uncoated RuAl(110) substrate, ordered monolayer of the carboxylic acid C13H26O2 (R-COOH → RCOO* + ½ H2, R = dodecyl), surface density 3.19 molecules per nm², 2 in each cell
functional: optB88-vdW on rev-vdW-DF2 geometries
remark: not checked against measurements; r2SCAN+rVV10's magnetism here may be an artefact; noisy by about 0.05 eV
work function of the uncoated surface: 4.92 eV

polar Pca2₁ phase of HfO₂ with 6.25 cat.% Ho and compensating vacancies on 1.56% of O sites, zero pressure, single Hf₃₀Ho₂O₆₃ SQS realization, uniform (no nucleation or domain walls) switching through the tetragonal phase
functional: LDA
remark: the same calculation in r2SCAN+rVV10 missed its lab check; the tetragonal structure is distorted; real films switch at far lower fields
intrinsic coercive field from the path's steepest slope (forward): 16.9 MV/cm
intrinsic coercive field from the path's steepest slope (backward): 12.3 MV/cm

Si₃H₈ on the Co/Si-terminated (100) surface of CoSi at an initial CH₂CHCH₂ coverage of 3.4 nm⁻², 1.17 nm² of surface per periodic cell
functional: rev-vdW-DF2
remark: the layer rearranges into a higher form than its reference, and a lower one may exist; it may split as it lands
shortest bond from adsorbate Si to surface Co: 2.31 Å
shortest bond from adsorbate Si to surface Si: 2.60 Å
shortest bond from adsorbate H to surface Co: 1.52 Å
longest Si-H bond length within the adsorbate: 1.80 Å
longest Si-Si bond length within the adsorbate: 2.49 Å

H diffusion into the Mo(111) surface, adsorbed hydrogen at 15.5 atoms per nm² (8 per cell), only the most loosely bound atom leaving the adlayer, from its most favorable surface site to its most favorable site at most 2.15 Å below the surface
functional: r2SCAN+rVV10 on rescaled rev-vdW-DF2 geometries
remark: not checked against measurements; a lower route may have been missed
overall barrier (without zero-point energy): 0.93 eV

AlI₃ adsorbed on the Al/Ni-terminated (110) surface of NiAl precovered with 3.0 Me-amd per nm², 1.64 nm² cell, Me-amd: N,N'-dimethylacetamidinate
functional: optB88-vdW//rev-vdW-DF2
remark: the same calculation in rev-vdW-DF2 missed its lab check on clean surfaces; a pose with a barely broken bond is lower; an adsorbed state may be short-lived; it may split as it lands
adsorption energy (negative if bound): -0.74 eV

aqueous-phase conversion of [Sr(C₆H₅O₂)(H₂O)₇]⁺ to [Sr(C₆H₄O₂)(H₂O)₆] with release of H₂O and H⁺, ligand, in any protonation state: catecholate
functional: PBE0-D3(BJ)/SMD//B3LYP-D4 with 12 explicit outer waters
remark: the same calculation in ωB97M-V/SMD missed its lab check; the method's mean absolute error on like measurements is 2.2 log units
pKa at 25 °C: 5.8

aminated monoclinic HfO2(001), with 3.8 bridging NH2 and 3.8 bridging OH per nm², C atom (bonded to 2 O, and to O of the surface) of intact adsorbed CO2, coverage 0.95 per nm²
functional: r2SCAN+rVV10
remark: the surface is metastable, as it has a lower form; at best metastable, as a reacted form is lower
shortest bond length C-O: 1.20 Å
longest bond length C-O: 1.28 Å
bond length C-O (to the surface): 1.44 Å
height above the adsorbate-free surface's top heavy atom: 1.0 Å

rutile GeO2 (space group P42/mnm), N on O's site next to Si on Ge's site, charge 0, spin 1/2, about C2v symmetry, nucleus: Ge with 5 O at 1.88 to 1.92 Å and 1 N at 1.93 Å, 1.93 Å from the atom with the most spin, mean of 2 alike
functional: r2SCAN on HSE06 geometries
remark: the isotropic part lacks core polarization
isotropic ⁷³Ge hyperfine coupling a: 19.8 MHz
axial ⁷³Ge hyperfine coupling b (A∥ = a + 2b): 0.58 MHz

monoclinic Ga₂O₃, Re_Ga defect, charge +4, on the Ga site with 4 O at 1.84 to 1.87 Å, atom: O with 1 Re at 1.75 Å, 1.7 Å from the defect
functional: r2SCAN ΔSCF
remark: such values missed their lab check; less sure, as charge may have moved towards the hole
core-level O 1s binding-energy shift (relative to the same site in the perfect crystal): 3.14 eV
core-level O 1s binding-energy shift (relative to the mean over O's sites in the perfect crystal): 2.91 eV
final-state (screening) part of the O 1s shift (relative to the same site in the perfect crystal): -0.91 eV

bulk BAs (F-43m) in which 1.56% of the boron sites are occupied by beryllium (impurity density 5.7×10²⁰ cm⁻³), neutral dopants arranged periodically, fixed undoped r2SCAN cell, without spin-orbit interaction
functional: HSE06 on r2SCAN geometries
remark: not checked against measurements
dopant scattering potential for holes (rms matrix element times cell volume, between states 0.57 Å⁻¹ apart and 0.35 eV from the band edge): 33 eV Å³

CH2 adsorbed on α-cristobalite SiO2(101) with 2.4 OSiMe3 and 2.4 OH per nm², coverage 0.61 per nm², intact
functional: r2SCAN+rVV10
remark: distant slab atoms move, so it may depend on the cell's size; one of several forms of this termination; at best metastable, as a reacted form is lower in r2SCAN+rVV10
deformation energy of the surface: 0.06 eV
deformation energy of the adsorbate: 0.00 eV
interaction energy of the deformed adsorbate and surface: -0.31 eV
nonlocal dispersion term of the adsorption energy: -0.15 eV
zero-point energy change on adsorption: 0.06 eV
highest harmonic wavenumber of the adsorbate: 3344 cm-1

MgO, Ni_Mg defect, charge 0, spin 1, about Oh symmetry, nucleus: Ni with 6 O at 2.11 Å, part of the defect and with the most spin
functional: HSE06
net spin on the atom (in its Voronoi cell): 1.722 electrons
net s spin on the atom (in its PAW sphere): 0.002 electrons
net d spin on the atom (in its PAW sphere): 1.712 electrons

clean RuO₂(110) surface with an adsorbed Mn_2 cluster, lowest in energy among the flat-lying isomers
functional: PBEsol
remark: the slab's magnetism may be an artefact
shortest Mn-Mn distance within the cluster: 3.01 Å
shortest distance to a surface O atom: 1.85 Å
net Bader charge on the cluster: 2.05 e
net Hirshfeld spin moment on the cluster: 0.0 μB
adhesion energy against the free cluster frozen in this shape (positive if bound): 7.41 eV

reaction N(CH3)2* → CH3NCH2* + H* on D023-ZrAl3(110)
functional: non-spin-polarized r2SCAN+rVV10//rev-vdW-DF2 in VASP
remark: the same calculation in rev-vdW-DF2 missed its lab check; these minima needn't be the lowest
forward barrier from the local minimum just before the transition state: 1.676 eV
reverse barrier from the local minimum just after the transition state: 0.032 eV

GaP, migration of the molybdenum interstitial, path: the lowest for long-range travel, charge 0
functional: PBEsol
remark: a change of spin could lower the barrier; not checked against measurements
migration barrier: 2.13 eV
migration volume (positive if pressure raises the barrier): 17.1 Å³
slope of the migration barrier with tensile biaxial strain in the (001) plane (minimum over orientations): -121 meV/%
slope of the migration barrier with tensile biaxial strain in the (001) plane (maximum over orientations): -60 meV/%
slope of the migration barrier with tensile strain under uniaxial stress along [110] (minimum over orientations): -83 meV/%
slope of the migration barrier with tensile strain under uniaxial stress along [110] (maximum over orientations): -3 meV/%

Ru(0001)-p(2×2)-O (θ = 1/4, hcp sites), C atom (bonded to O and 2 C; one of 2 alike) of intact adsorbed acetylacetone (enol), coverage = 0.99/nm2
functional: PBEsol ΔSCF on r2SCAN+rVV10 geometries
remark: not checked against measurements
core-level C 1s binding-energy shift (relative to C bonded to O and 2 C in gaseous Hacac, C-O 1.25 Å, C-C 1.43 to 1.50 Å, after adding the adsorbate-free surface's work function): -1.69 eV

monoclinic ZrO2 (space group P21/c), Be on Zr's site, charge -1, spin 1/2, about C1 symmetry, nucleus: Zr with 7 O at 2.03 to 2.29 Å, 4.25 Å from the atom with the most spin
functional: HSE06
remark: this charge is never the stable one; the isotropic part is numerically unsure by about 3 MHz; the isotropic part lacks core polarization
principal ⁹¹Zr hyperfine value (smallest in size): -19.8 MHz
principal ⁹¹Zr hyperfine value (middle in size): -20.0 MHz
principal ⁹¹Zr hyperfine value (largest in size): -36.3 MHz

Zn-doped GaSb (F-43m, 6.25% of Ga sites substituted, 1.1×10²¹ cm⁻³), periodically repeated neutral impurity, at the pure host's r2SCAN+rVV10 lattice constants, SOC not included
functional: HSE06 on r2SCAN geometries
remark: this method missed its lab check
computed change in the band gap (undoped host with as many holes in jellium): -0.028 eV
rise of the absorption edge (undoped host with as many holes in jellium): 0.669 eV
optical effective mass (undoped host with as many holes in jellium): 0.349 m_e
unscreened plasma energy (undoped host with as many holes in jellium): 2.08 eV

H-covered AlN(0001), reaction Ga(C2H5)3(g) + H* → Ga(C2H5)2* + C2H6(g) (exchange with a surface group; the molecule's C atom bonds to the surface group's H atom, and the rest of the molecule stays on the surface) at a surface Al atom, H on three top atoms in four, 1.00 nm² cell
functional: RPBE//r2SCAN+rVV10
remark: not checked against measurements; a higher saddle may lie on the way; a lower path may exist; the saddle covers only a later part of the step
activation barrier (from an intermediate): 2.08 eV
transition-state energy (relative to the separated reactants): 0.88 eV

aqueous complex formation ([VO(H₂O)₅]^2+ + SO₄^2- = [VO(SO₄)(H₂O)₄] + H₂O), ligand, in any protonation state: sulfate
functional: LC-ωPBE-D3(BJ)/SMD//B3LYP-D4 with no outer waters
remark: the same calculation in ωB97M-V/SMD missed its lab check; the method's mean absolute error on like measurements is 10.4 log units
log10 of the binding constant at 25 °C: 14.7

Si(100)-2×1 surface saturated with H–Si–Si–OH dimers, all oriented the same way within a row, N atom (in a molecule with no bond to the surface; bonded to N and C; accepting an H bond from O) of intact adsorbed benzotriazole, coverage = 0.85/nm2
functional: r2SCAN on r2SCAN+rVV10 geometries
remark: the surface is metastable, as it has a lower form; less sure, as electrons probably drifted into a level that the hole pulls down
Bader charge of N (with the core hole, counting its charge): -0.74 e
adsorbate's gain of Bader electrons with the core hole (which overstates the charge transfer): 0.12

indium gallium oxide (amorphous, 1 In per 2 Ga), 12 non-hydroxyl O atoms (those within 4 Å of the defect) at interstitial H (charge +1; as a hydroxyl; nearest metals Ga at 2.5 Å, In at 2.9 Å, In at 2.9 Å, Ga at 3.0 Å and Ga at 3.2 Å)
functional: r2SCAN
remark: not checked against measurements; a learned potential made the glass; the structure isn't a minimum in HSE06; without the cell's charged background, about 0.2 eV higher per unit of positive charge
mean initial-state O 1s binding-energy shift (relative to the same atoms without the defect): 0.01 eV

O interstitial in amorphous In-Zn-O (In:Zn = 2:1), at a site where it relaxes in charge state 0 to a peroxide ion, with O–In bonds of 2.21 and 2.37 Å on one O and 2.18 and 2.18 Å on the other
functional: HSE06
remark: a learned potential made the glass; not checked against measurements, and a related check on crystals missed; a single hole may be bound too weakly; one site in one model; includes a lasting rearrangement of the glass
transition level below conduction band (0/-1): -0.20 eV
transition level below conduction band (-1/-2): 1.36 eV
transition level above valence band (0/-1): 2.14 eV
transition level above valence band (-1/-2): 0.59 eV

reaction Ni(acac)2* → Ni(acac)* + acac* on Ni/Si-terminated NiSi(111) precovered with 3.9 CH3 per nm², 1.54 nm² cell, acac: acetylacetonate
functional: RPBE//rev-vdW-DF2
remark: the path may rise further; a lower path may have been missed; only an estimate, as no saddle converged; DFT didn't follow the whole path; the reactant is unbound in this method, so this means little
activation barrier from the adsorbed reactant: 0.37 eV

a-In–Ga–Zn–O with cation ratio In:Ga:Zn = 1:1:2, metal with a share of the trapped electrons at an O vacancy holding one H (charge -1; with two electrons trapped on metals)
functional: LAK ΔSCF on r2SCAN geometries
remark: not checked against measurements; a learned potential made the glass; without the cell's charged background, about 0.2 eV higher per unit of positive charge; some sites may ionize in a larger cell; some sites include a lasting rearrangement of the glass; most sites are probably less stable than at charge +1
core-level Ga 2p binding-energy shift (relative to its element's mean in the defect-free film, mean over 12 sites where that is Ga): -0.64 eV
core-level Ga 2p binding-energy shift (relative to its element's mean in the defect-free film, lowest of 12 sites where that is Ga): -1.07 eV
core-level Ga 2p binding-energy shift (relative to its element's mean in the defect-free film, highest of 12 sites where that is Ga): -0.15 eV
core-level In 3d binding-energy shift (relative to its element's mean in the defect-free film, mean over 23 sites where that is In): -0.38 eV
core-level In 3d binding-energy shift (relative to its element's mean in the defect-free film, lowest of 23 sites where that is In): -0.83 eV
core-level In 3d binding-energy shift (relative to its element's mean in the defect-free film, highest of 23 sites where that is In): 0.10 eV

the reaction Pt(CH3)2(CO)2* → Pt(CH3)2(CO)* + CO* on Si-terminated PtSi(011) (axes b < a < c) precovered with 5.7 Cl per nm², 1.58 nm² cell
functional: RPBE//rev-vdW-DF2
remark: it binds differently on the clean surface
energy of the transition state less that on the clean surface, both relative to the gas: 1.48 eV

the reaction H2* → 2 H* on Ir(211) precovered with 2.2 (MeCp) per nm², 1.82 nm² cell
functional: r2SCAN+rVV10//rev-vdW-DF2
remark: the same calculation in rev-vdW-DF2 missed its lab check on clean surfaces' barriers; it may split as it lands; the barrier may be too high, as the path starts above the reactants' lowest state; the saddle is mainly another motion than the bond's breaking
activation barrier from the adsorbed reactant: 0.43 eV

sixth transition state in the aqueous cleavage of the Si-N bond of Si(OSiH3)(NH2)2-NHSiH3 (a cluster model of silicon oxynitride) by H3PO4 with H3O⁺, 3 further explicit waters, etchant at 1 mol/L, its parts already together, associative path; at this point: Si-O forms
functional: B3LYP-D4/C-PCM
Si-N distance (bond to the leaving group): 1.900 Å
magnitude of the imaginary frequency: 45 cm-1
Si-O distance (forming bond): 2.925 Å
angle between the forming bond and the bond to the leaving group: 86 degrees

ZnInGaO₄ (space group R3m), Na_Zn defect, ordered approximant, net defect charge -1 e, 1×10²⁶ defects/m³, e-ph scattering omitted
functional: r2SCAN + T-matrix and Boltzmann transport
remark: this method missed its lab check on dopants that give free carriers; the defect's scattering is probably a little low; the change in the bonds probably reaches beyond the atoms calculated; the real, disordered material conducts heat much less well
mean phonon-defect scattering rate (0.5 THz): 0.016 ns⁻¹
mean phonon-defect scattering rate (1 THz): 0.24 ns⁻¹
mean phonon-defect scattering rate (1.5 THz): 1.5 ns⁻¹

gas-phase reaction SiH₂IN(CH₃)₂ + HI → SiHI₂N(CH₃)₂ + H₂
functional: ωB97M-V//ωB97X-D3(BJ)
Eckart tunneling factor at the highest transition state (100 °C): 1.2
Eckart tunneling factor at the highest transition state (200 °C): 1.1
Eckart tunneling factor at the highest transition state (300 °C): 1.1
Eckart tunneling factor at the highest transition state (400 °C): 1.1

TaSi₂ (space group P6₂22), vacancy-assisted hafnium migration, at a Ta lattice site with a paired Ta vacancy, rich limits bounded by the pure elements or by spontaneously forming vacancies, no competing compounds included
functional: RPBE on r2SCAN geometries
remark: the same calculation in r2SCAN missed its lab check; an upper bound; diffusion in real samples may be far faster
activation energy of diffusion with equilibrium vacancies (Ta-rich): 8.30 eV
activation energy of diffusion with equilibrium vacancies (Si-rich): 6.97 eV

CH₂CHC* → CHCHC* + H* on Pt(111)
functional: harmonic transition-state theory on r2SCAN+rVV10//rev-vdW-DF2
remark: the same calculation in rev-vdW-DF2 missed its lab check on barriers
log10 of the forward rate constant in s⁻¹ (200 °C): 3.8
log10 of the forward rate constant in s⁻¹ (300 °C): 5.5
log10 of the forward rate constant in s⁻¹ (400 °C): 6.7
log10 of the backward rate constant in s⁻¹ (300 °C, per site at unit coverages): 6.0